- gas-phase reaction SiH3(OtBu) → SiH3 + OtBu: ωB97M-V//PBE0-D3(BJ) (remark: not checked against measurements) DH_298 (bond dissociation enthalpy) 464.3 kJ/mol, reaction Gibbs energy, ΔrG, at T = 298 K and p = 1 bar 416 kJ/mol, reaction Gibbs energy, ΔrG, at T = 500 K and p = 1 bar 381 kJ/mol, reaction Gibbs energy, ΔrG, at T = 700 K and p = 1 bar 347 kJ/mol
- the gas-phase reaction Rh(hfac)(cod) → Rh(hfac) + cod, cod: 1,5-cyclooctadiene, hfac: hexafluoroacetylacetonato: r2SCAN-D4//PBE0-D3(BJ) (remark: not checked against measurements; the functionals disagree widely; a ground state's spin is unsure) DH_298 (bond dissociation enthalpy) 409.2 kJ/mol
- gas-phase reaction Zr(OMe)4(py) → Zr(OMe)4 + pyridine, py: pyridine: ωB97M-V//PBE0-D3(BJ) (remark: not checked against measurements) DH_298 (bond dissociation enthalpy) 62.0 kJ/mol, reaction Gibbs energy, ΔrG, at T = 298 K and p = 1 bar 14 kJ/mol, reaction Gibbs energy, ΔrG, at T = 500 K and p = 1 bar -20 kJ/mol, reaction Gibbs energy, ΔrG, at T = 700 K and p = 1 bar -53 kJ/mol
- the gas-phase reaction WO2(NEt2)2 → WO2(NEt2) + NEt2: ωB97M(2)//PBE0-D3(BJ) (remark: not checked against measurements) DH_298 (bond dissociation enthalpy) 375.6 kJ/mol
- gas-phase reaction Hf(vinyl)(NMe2)3 → Hf(NMe2)3 + vinyl: ωB97M-V//PBE0-D3(BJ) (remark: not checked against measurements) DH_298 (bond dissociation enthalpy) 379.0 kJ/mol, reaction Gibbs energy, ΔrG, at T = 298 K and p = 1 bar 329 kJ/mol, reaction Gibbs energy, ΔrG, at T = 500 K and p = 1 bar 293 kJ/mol, reaction Gibbs energy, ΔrG, at T = 700 K and p = 1 bar 258 kJ/mol
- gas-phase reaction TaCl5(py) → TaCl5 + pyridine, py: pyridine: ωB97M-V//PBE0-D3(BJ) (remark: not checked against measurements) DH_298 (bond dissociation enthalpy) 121.9 kJ/mol, reaction Gibbs energy, ΔrG, at T = 298 K and p = 1 bar 71 kJ/mol, reaction Gibbs energy, ΔrG, at T = 500 K and p = 1 bar 35 kJ/mol, reaction Gibbs energy, ΔrG, at T = 700 K and p = 1 bar -1 kJ/mol
- gas-phase reaction Pt(CO)3(PMe3) → Pt(CO)3 + PMe3: ωB97M(2)//PBE0-D3(BJ) (remark: not checked against measurements) DH_298 (bond dissociation enthalpy) 120.7 kJ/mol
- gas-phase reaction Si(NH2)2(NMe2)2 → Si(NH2)2(NMe2) + NMe2: ωB97M-V//PBE0-D3(BJ) (remark: not checked against measurements) DH_298 (bond dissociation enthalpy) 420.2 kJ/mol, reaction Gibbs energy, ΔrG, at T = 298 K and p = 1 bar 356 kJ/mol, reaction Gibbs energy, ΔrG, at T = 500 K and p = 1 bar 312 kJ/mol, reaction Gibbs energy, ΔrG, at T = 700 K and p = 1 bar 269 kJ/mol
- the gas-phase reaction Ta(NEt)(NEtMe)3 → Ta(NEt)(NEtMe)2 + NEtMe: ωB97M(2)//PBE0-D3(BJ) (remark: not checked against measurements) DH_298 (bond dissociation enthalpy) 389.2 kJ/mol
- gas-phase reaction RuCpCl(CO)2 → RuCl(CO)2 + Cp: PBE0-D3(BJ) (remark: not checked against measurements) DH_298 (bond dissociation enthalpy) 327.7 kJ/mol, entropy of reaction at 298 K and 1 bar 219 J/(mol K)
- the gas-phase reaction Ir(hfac)(CO)2 → Ir(CO)2 + hfac, hfac: hexafluoroacetylacetonato: CCSD(T)//PBE0-D3(BJ) (remark: not checked against measurements; spin-orbit coupling is treated only roughly) DH_298 (bond dissociation enthalpy) 456.1 kJ/mol
- gas-phase reaction GaCl(NH2)2 → Ga(NH2)2 + Cl: PBE0-D3(BJ) (remark: not checked against measurements) DH_298 (bond dissociation enthalpy) 438.3 kJ/mol, entropy of reaction at 298 K and 1 bar 128 J/(mol K)
- gas-phase reaction Se(NHtBu)2 → Se(NHtBu) + NHtBu: CCSD(T)//PBE0-D3(BJ) (remark: not checked against measurements) DH_298 (bond dissociation enthalpy) 209.6 kJ/mol
- gas-phase reaction In(allyl)Cl2 → InCl2 + allyl: ωB97M-V//PBE0-D3(BJ) (remark: not checked against measurements) DH_298 (bond dissociation enthalpy) 194.5 kJ/mol, reaction Gibbs energy, ΔrG, at T = 298 K and p = 1 bar 148 kJ/mol, reaction Gibbs energy, ΔrG, at T = 500 K and p = 1 bar 114 kJ/mol, reaction Gibbs energy, ΔrG, at T = 700 K and p = 1 bar 79 kJ/mol
- the gas-phase reaction ZnMe(StBu) → ZnMe + StBu: r2SCAN-D4//PBE0-D3(BJ) (remark: not checked against measurements) DH_298 (bond dissociation enthalpy) 329.4 kJ/mol
- gas-phase reaction TaF2Cl3 → TaFCl3 + F: ωB97M-V//PBE0-D3(BJ) DH_298 (bond dissociation enthalpy) 531.5 kJ/mol, reaction Gibbs energy, ΔrG, at T = 298 K and p = 1 bar 483 kJ/mol, reaction Gibbs energy, ΔrG, at T = 500 K and p = 1 bar 450 kJ/mol, reaction Gibbs energy, ΔrG, at T = 700 K and p = 1 bar 417 kJ/mol
- gas-phase reaction HfCl3(OEt) → HfCl3 + OEt: ωB97M-V//PBE0-D3(BJ) (remark: not checked against measurements) DH_298 (bond dissociation enthalpy) 508.2 kJ/mol, reaction Gibbs energy, ΔrG, at T = 298 K and p = 1 bar 456 kJ/mol, reaction Gibbs energy, ΔrG, at T = 500 K and p = 1 bar 419 kJ/mol, reaction Gibbs energy, ΔrG, at T = 700 K and p = 1 bar 382 kJ/mol
- the gas-phase reaction YCp2(tBu) → YCp2 + tBu: CCSD(T)//PBE0-D3(BJ) (remark: not checked against measurements; the program warned about an electronic state) DH_298 (bond dissociation enthalpy) 249.2 kJ/mol
- gas-phase reaction Al(SiH3)Cl2 → Al(SiH3)Cl + Cl: PBE0-D3(BJ) (remark: not checked against measurements) DH_298 (bond dissociation enthalpy) 473.6 kJ/mol, entropy of reaction at 298 K and 1 bar 148 J/(mol K)
- gas-phase reaction PMe2(NEt2) → PMe2 + NEt2: PBE0-D3(BJ) (remark: not checked against measurements) DH_298 (bond dissociation enthalpy) 271.8 kJ/mol, entropy of reaction at 298 K and 1 bar 192 J/(mol K)
- gas-phase reaction SiMe3I → SiMe2I + Me: r2SCAN-D4//PBE0-D3(BJ) DH_298 (bond dissociation enthalpy) 349.3 kJ/mol
- gas-phase reaction V(NtBu)H3 → V(NtBu)H2 + H: CCSD(T)//PBE0-D3(BJ) (remark: not checked against measurements) DH_298 (bond dissociation enthalpy) 239.4 kJ/mol
- the gas-phase reaction BMe2(OAc) → BMe2 + OAc: r2SCAN-D4//PBE0-D3(BJ) (remark: not checked against measurements) DH_298 (bond dissociation enthalpy) 510.0 kJ/mol
- gas-phase reaction Cu(hfac)2(PMe3) → Cu(hfac)2 + PMe3, hfac: hexafluoroacetylacetonato: PBE0-D3(BJ) (remark: this method missed its lab check) DH_298 (bond dissociation enthalpy) 88.8 kJ/mol, entropy of reaction at 298 K and 1 bar 146 J/(mol K)